First-principles data

clean β-Si$_3$N$_4$(0001) surface, band of the rock of CH3 bonded to N (the 2nd highest in wavenumber of 3 such; 6 modes per cell) at the reacting site after the step Hf(NEtMe)4 → Hf(NEtMe)3* + NEtMe*, in-plane cell area of 1.5 nm²
functional: rev-vdW-DF2
remark: such values missed their lab check in r2SCAN+rVV10; the product may have lower forms
harmonic vibrational frequency (intensity-weighted average): 1122 cm-1

Si-I, point defect Ni$_{\mathrm{Si}}$, charge -2, spin 1, about C3v symmetry, nucleus: Si with 4 Si at 2.35 to 2.36 Å, 6.02 Å from the atom with the most spin, mean of 3 alike
functional: DD-PBE0 on HSE06 geometries
remark: the isotropic part lacks core polarization
isotropic hyperfine interaction with the ²⁹Si nucleus: -4.68 MHz
anisotropic ²⁹Si hyperfine constant b (A∥ = a + 2b): -0.77 MHz

thermal ALD of CuAl2 on Al-terminated θ-CuAl2(001) from Cu(P(CH3)3)Cp, then Al(CH3)3, doses: 10 Pa for 2 s then 100 Pa for 10 s, with 5 s purges
functional: a mean-field microkinetic model on rev-vdW-DF2 (worse than guessing on published processes)
remark: this model missed its lab check; the precursor already loosens a ligand as it lands; the model has no sink for the precursor's carbon, so any that stays limits growth; saturation is unsure, as dense layers rebuild the surface; self-limited growth, off the film's composition, with solid C favoured
net number of Al atoms deposited per unit area per cycle at 300 °C: 0.15 atoms/nm²
net number of Cu atoms deposited per unit area per cycle at 300 °C: 0.33 atoms/nm²

defect complex of Ga_In and H near the interface of amorphous HfO$_2$ on amorphous In$_2$O$_3$, a-In$_2$O$_3$ side of interface 1, d = 3.1 Å
functional: HSE06
remark: one site in one model; this method missed its lab check
isotropic 17O hyperfine splitting constant of the atom bearing the most spin density, in the +2 charge state: -37.0 MHz

amorphous In2O3, O atom (neighbours In at 2.10 Å (which has 5 O), In at 2.12 Å (5 O), In at 2.30 Å (6 O), In at 2.30 Å (6 O)), defect-free, quenched sample 4, 1 eV broadening, energy scale calibrated to ZnO's measured peak
functional: r2SCAN with a full core hole
remark: not checked against measurements; a learned potential made the glass
absolute height of the 1st of 3 peaks in the oxygen K-edge absorption spectrum: 1.21 Mb
σ$_{abs}$ at O K-edge peak 2 of 3: 0.74 Mb
oxygen K-edge X-ray absorption cross section at peak 3 of 3: 0.38 Mb

a-In–Ga–Zn–O with cation ratio In:Ga:Zn = 2:1:3, O atom (bonded to 1 In, 1 Ga and 1 Zn; 3.91 Å from the defect) at interstitial H (charge -1; as a hydroxyl; nearest metals Zn at 2.5 Å, Zn at 2.5 Å, Zn at 2.6 Å, In at 2.7 Å and In at 2.7 Å)
functional: r²SCAN
remark: not checked against measurements; a learned potential made the glass; metals trap two of the electrons, and in HSE06 such forms are almost never as stable as charge +1; includes a lasting rearrangement of the glass; without the cell's charged background, about 0.2 eV higher per unit of positive charge; with the core hole its sign may differ
initial-state contribution to the O 1s binding energy shift from the average over O atoms in the defect-free film: -0.59 eV
ΔE$_B$(O 1s, initial state) with respect to the same site in the defect-free cell: 0.09 eV

amorphous InGaZnO$_4$ quenched at 3 K/ps, O atom (bonded to 1 In and 2 Ga at 1.83 to 2.16 Å) (the lower in coupling of 2 such), quenched sample no. 1, free of defects
functional: r2SCAN with semicore states
remark: such values missed their lab check; a learned potential made the glass
¹⁷O quadrupole coupling constant (C_Q): 4.13 MHz

otherwise H-saturated 4H-SiC(11$\bar{2}$0), reaction SiCl2(g) → SiCl2* (addition to dangling bonds; the Si atom bridges the two sites) at two bonded surface atoms (bare Si and bare C), A = 1.07 nm² per surface cell
functional: r2SCAN+rVV10
remark: not checked against measurements
reaction energy relative to the separated reactants: -2.22 eV

indium gallium oxide (amorphous, 2 In per 1 Ga), O atom (neighbours Ga at 1.84 Å (which has 4 O), In at 2.20 Å (5 O), In at 2.54 Å (6 O), In at 2.59 Å (5 O); 2.28 Å from the defect) at an O vacancy (charge +1; the missing O was bonded to 3 In and 1 Ga; nearest metals In at 1.9 Å, In at 2.1 Å, Ga at 2.2 Å, In at 2.7 Å and Ga at 3.3 Å)
functional: HSE06 on r2SCAN geometries
remark: not checked against measurements; a learned potential made the glass; this form is never the stable one in HSE06
¹⁷O Fermi contact term: -45.7 MHz
principal ¹⁷O HFCC (smallest in magnitude): -35.3 MHz
¹⁷O hyperfine principal value (intermediate in magnitude): -35.5 MHz
¹⁷O hyperfine principal value (largest in magnitude): -66.2 MHz

gas-phase oxidative addition of Si₂H₆ to PtCl₂(CO) to form Pt(SiH₃)₂Cl₂(CO)
functional: ωB97M-V//ωB97X-D3(BJ)
remark: this method missed its lab check on transition metals' reaction enthalpies; a species has a lower, rearranged form
heat of reaction ΔH at 298 K: -175.2 kJ mol⁻¹
molar Gibbs energy change on reaction at 100 °C and a pressure of 1 bar: -111.0 kJ mol⁻¹
molar Gibbs energy change on reaction at 200 °C and a pressure of 1 bar: -93.5 kJ mol⁻¹
molar Gibbs energy change on reaction at 300 °C and a pressure of 1 bar: -76.1 kJ mol⁻¹
molar Gibbs energy change on reaction at 400 °C and a pressure of 1 bar: -58.8 kJ mol⁻¹

gas-phase dissociation InMeCl → InMe + Cl
functional: CCSD(T)//ωB97X-D3(BJ)
remark: not checked against measurements
D_0: 2.68 eV

post-reaction complex of the gas-phase protolysis CuCl + HI → CuI + HCl, 2S+1 = 1
functional: ωB97X-D3(BJ)
d(H–Cl) for the bond formed by the reaction: 1.29 angstrom
H–Cl Mayer BO (bond made in the reaction): 0.95

amorphous In-Ga-Zn oxide (In:Ga:Zn = 2:1:2), O atom (neighbours Zn at 1.91 Å (which has 4 O), In at 2.14 Å (5 O), In at 2.21 Å (6 O), Zn at 2.24 Å (5 O)), defect-free, quenched sample 2
functional: r2SCAN ΔSCF
remark: not checked against measurements; a learned potential made the glass
O 1s core-level shift (CLS) from the mean O binding energy in the pristine film: -0.45 eV

Si0.5Ge0.5(100)-(2×1), with one H on each dimer atom, reaction Si-H* + AsH3 → Si-AsH2* + H2, 1.22 nm² cell, gas at 10 Pa
functional: transition-state theory on optB88-vdW//r2SCAN+rVV10
remark: r2SCAN+rVV10 missed its lab check on sticking probabilities; one random arrangement of the alloy; with estimated vibrations
log10 of the rate constant from the adsorbed state in s⁻¹ at 250 °C: -6.1

PdSi (space group Pnma), off-center N on Pd's site
functional: r²SCAN
remark: not checked against measurements
E$_f$ − E$_f$,min for N sites, Pd-rich limit bounded by zero native defect formation energy: 0.00 eV
E$_f$ − E$_f$,min for N sites, Si-rich limit bounded by zero native defect formation energy: 0.00 eV
formation energy relative to the most stable N site, at the midpoint of the chemical potential range: 0.00 eV

ordered In$_{0.125}$Al$_{0.875}$N (space group Cm), point defect Ar$_{\mathrm{i}}$, ordered alloy
functional: DD-RSH-CAM
remark: the carriers may be the host's own; a lower state may be missing; this method missed its lab check
most positive thermodynamically stable charge state: 2 e
lowest charge state that is stable: 0.00 e

hydroxylated α-cristobalite SiO$_2$(101) with 4.9 single silanols per nm², etch step (*NH)3SiF + H2O(g) → (*NH)2SiF(OH) + *NH2 (H2O breaking the Si-N back bond; NH in place of three of the site's O neighbours), surface area of 1.63 nm² per cell
functional: transition-state theory on rev-vdW-DF2//r2SCAN+rVV10
remark: r2SCAN+rVV10 missed its lab check on barriers
log10 r (r in s⁻¹ per free site) from the gas phase at 1 Torr, 25 °C: -11.2
log10 r (r in s⁻¹ per free site) from the gas phase at 1 Torr, 250 °C: -5.7
log10 r (r in s⁻¹ per free site) from the gas phase at 1 Torr, 600 °C: -2.7
log10 of the rate constant (s⁻¹) from the adsorbed state at 25 °C: -10.7
log10 of the rate constant (s⁻¹) from the adsorbed state at 250 °C: -1.0
log10 of the rate constant (s⁻¹) from the adsorbed state at 600 °C: 4.2

the reaction HCl* → Cl* + H* on Si-terminated NbSi2(10-12)
functional: rev-vdW-DF2
remark: not checked against measurements
reaction energy with each species adsorbed separately: -1.67 eV

W(CH)* → W* + CH* on the W(110) surface
functional: harmonic transition-state theory on rev-vdW-DF2
remark: this method missed its lab check on barriers
log10(k$_1$/s⁻¹), forward step, T = 200 °C: 11.1
log10(k$_1$/s⁻¹), forward step, T = 300 °C: 11.4
log10(k$_1$/s⁻¹), forward step, T = 400 °C: 11.5
base-10 logarithm of the per-site reverse rate constant in s⁻¹ at 300 °C and unit coverages: 8.4

asymmetric 48.6° grain boundary (2 -5 0)/(-14 -1 8) (Σ87) in CsCl-type RuAl
functional: r²SCAN
largest interstitial void radius (void center to nearest nucleus): 2.16 angstrom

CH$_3$C(CH)O* ⟶ CH$_3$C(C)O* + H* at the Si-terminated (011) facet of RhSi (MnP structure type, lattice constants b < a < c)
functional: optB88-vdW//rev-vdW-DF2
remark: the same calculation in rev-vdW-DF2 missed its lab check
activation energy (E$_a$) relative to the adsorbed reactant state: 1.46 eV

free-standing HfO$_2$ slab (parent phase: non-polar orthorhombic Pbcn, orientation: (101), cation layers: 7), Miller indices referred to a 4.9 × 5.7 × 5.2 Å cell, clean surface
functional: one-shot HSE06 on r2SCAN+rVV10 orbitals and geometries
remark: not checked against measurements; the k-mesh can miss a band edge
IP (surface with the higher vacuum level): 7.47 eV
surface ionization potential on the side where the vacuum level lies lower: 7.16 eV
electron affinity of the surface with the higher vacuum level: 2.05 eV
electron affinity (E$_{vac}$ − E$_C$), lower-E$_{vac}$ surface: 1.74 eV
calculated E$_g$ (counting any surface states): 5.42 eV

an interstitial H2 molecule in amorphous In-Ga-Zn oxide (In:Ga:Zn = 4:2:3), Fermi level at the conduction band minimum, against H2 gas
functional: DD-PBE0
remark: a learned potential made the glass; not checked against measurements
standard deviation of the formation energy of intact H$_2$ over void-adjacent sites in charge state 0: 0.07 eV

gas-phase dissociation GaMe(OEt) → Ga(OEt) + CH3
functional: B2GP-PLYP-D3(BJ)//ωB97X-D3(BJ)
remark: not checked against measurements
D_0: 0.86 eV

clean Si(001)-2×1 with one P atom at the nearest top-layer site of the same type, not bonded to the site, reaction AsH3(g) → AsH2* + H* (dissociative adsorption) at the two atoms of one dimer (bare Si and bare Si), A = 2.36 nm² per surface cell
functional: HSE06-D3(BJ)//r2SCAN+rVV10
remark: r2SCAN+rVV10 missed its lab check on barriers; the adsorbed state is at another site
ΔE‡ (from the adsorbed state): 0.69 eV

polar orthorhombic Hf$_{0.25}$Zr$_{0.75}$O$_2$ with Ge substituting for 3.12% of the cations, zero stress, single Zr$_{24}$Hf$_7$GeO$_{64}$ SQS, single domain, axis 1 ∥ long axis, axis 3 ∥ P (fluorite reference)
functional: r²SCAN
remark: not checked against measurements
e$_{33}$: -1.54 C m⁻²
e$_{31}$: -2.21 C m⁻²
e$_{32}$: -1.82 C m⁻²
e$_{15}$: -0.39 C m⁻²
e$_{24}$: 0.80 C m⁻²

TiSi$_2$ (space group Fddd), point defect B$_{\mathrm{Si}}$, a < b < c
functional: PBEsol + defect scattering theory
remark: not checked against measurements; another form has nearly the same energy
direction-averaged residual resistivity per atomic percent in the dilute limit: 1.35 μΩ cm per at.%

the Σ13 (31-40)[0001] symmetric tilt grain boundary in hcp Hf
functional: r²SCAN
remark: this method missed its lab check; may depend on the cell's size
grain boundary energy (γ$_{gb}$): 0.779 J/m2
excess volume per area, ΔV/A: 0.12 angstrom

HF-promoted Si–N hydrolysis of the silicon nitride model cluster SiF$_3$-NHSiH$_3$ in water, 3 extra explicit H2O, [etchant] = 1 M, associative pathway
functional: ωB97M-V/SMD//B3LYP-D4
remark: this method missed its lab check; the change with temperature is unreliable; another path, with a much lower barrier, may be taken instead; rough, as its top isn't a saddle; ωB97M-V's Si-N barriers are far below those from measured etch rates
Gibbs free energy barrier at 80 °C (largest rise from the reactants or any preceding minimum): 40.0 kJ mol⁻¹
per-bond log10 TST rate (rate in s⁻¹) for 1 M etchant at T = 80 °C: 7.0

uncoated Cu$_2$O(111) substrate, ordered monolayer of the amine C12H27N (R-NH2 → RNH2*, R = dodecyl), 3-molecule cell, 4.84 molecules/nm²
functional: r2SCAN+rVV10 on rev-vdW-DF2 geometries
remark: this kind of calculation missed its lab check; such changes were mostly too negative; a non-stoichiometric surface may be more stable; not every molecule is bonded to the surface; includes a rearrangement of the surface
work function shift relative to the uncoated surface, from the vacuum potential step in the absence of band bending: -2.44 eV

second intermediate in the aqueous cleavage of the Si-N bond of Si(NH2)F2-N(SiH3)2 (a cluster model of silicon nitride) by F⁻, 3 further explicit waters, etchant at 1 mol/L, associative path; at this point: adduct
functional: B3LYP-D4/C-PCM
d(Si–N) for the bond to the leaving group: 1.829 angstrom
internuclear separation R(Si–O) of the new bond: 1.743 angstrom
angle between the newly formed bond and the leaving-group bond: 94 degrees

rutile cell of 8 TiO$_2$ formula units with 2 Ti replaced with Y and 1 O atom removed, epitaxial (110) film at +2% biaxial strain, lowest in energy of the configurations tested, Imm2, referred to ideal rutile axes, a ≤ b, mechanically clamped monodomain at 0 K
functional: LDA
remark: the same calculation in r2SCAN+rVV10 missed its lab check; for one orientation of the dopants; undoped rutile TiO2 comes out much too soft
minimum principal static relative permittivity: 14.5
middle principal value of the diagonalised static permittivity tensor: 51.8
maximum principal static relative permittivity: 79.4